First-principles data

When thermal ALD of Mo on Mo(110) from Mo(CH2CHCH2)4, then N2H4 (doses: 10 Pa for 2 s then 100 Pa for 10 s, with 5 s purges) is calculated with a mean-field microkinetic model on rev-vdW-DF2 (worse than guessing on published processes) (remark: this model missed its lab check; the precursor already loosens a ligand as it lands; the model has no sink for the precursor's carbon, so any that stays limits growth; saturation is unsure, as dense layers rebuild the surface; no growth of Mo, with solid C favoured; that may be false, as this functional puts deposition too far uphill; not yet steady), the net Mo growth per cycle (300 °C) is 0.00 atoms/nm².